{"formula": "La5Ga2Bi2", "sg": "Cmce", "xc": "r²SCAN+rVV10", "magnetisation [T]": 0.042, "spin polarisation at Fermi level [%]": 77}
{"formula": "Cs2NaCdF6", "sg": "Fm-3m", "xc": "DFT (r2SCAN)", "magnetisation [T]": 0.066, "spin polarisation at Fermi level [%]": -100}
{"formula": "Sr3RuO6", "sg": "P1", "xc": "DFT (r2SCAN)", "magnetisation [T]": 0.056, "spin polarisation at Fermi level [%]": 72}
{"formula": "ZrCoZn11", "sg": "C2/m", "xc": "DFT (r2SCAN)", "magnetisation [T]": 0.081, "spin polarisation at Fermi level [%]": -28}
{"formula": "CoNi2Rh", "sg": "I4/mmm", "xc": "DFT (r2SCAN)", "magnetisation [T]": 1.15, "spin polarisation at Fermi level [%]": -61}
{"formula": "CaMnO(AsO4)", "sg": "P212121", "xc": "r²SCAN+U", "magnetisation [T]": 0.47}
{"formula": "Cs3TiBr6", "sg": "C2/c", "xc": "r²SCAN+U+rVV10", "magnetisation [T]": 0.029}
{"formula": "ZnTiV(PO4)3", "sg": "Cc", "xc": "r²SCAN+U", "magnetisation [T]": 0.11}
{"formula": "NbNi2Zn", "sg": "Pmmn", "xc": "DFT (r2SCAN)", "magnetisation [T]": 0.17, "spin polarisation at Fermi level [%]": -9}
{"formula": "Rb2AgU3Se8", "sg": "Cm", "xc": "r²SCAN+rVV10", "magnetisation [T]": 0.12, "spin polarisation at Fermi level [%]": 100}
{"formula": "C8H24FeN2Se10Sn4", "sg": "I-4", "xc": "r²SCAN+rVV10", "magnetisation [T]": 0.063}
{"formula": "ScNi4Ir", "sg": "F-43m", "xc": "DFT (r2SCAN)", "magnetisation [T]": 0.37, "spin polarisation at Fermi level [%]": -71}